Computed values

wurtzite-phase ZnO(0001) film with top and bottom WSi2(110) electrodes shorted together, 8 cation planes thick, tetragonal WSi2 strained to fit the film, abrupt single-domain model, at the interface that the polarization points away from; r2SCAN+rVV10 (remark: not checked against measurements; the electrode is strained by up to 5.8%); areal density of contacts from the film's Zn to the electrode's W: 6.3 per nm²; shortest length of contacts from the film's Zn to the electrode's W: 3.15 Å; mean length of contacts from the film's Zn to the electrode's W: 3.30 Å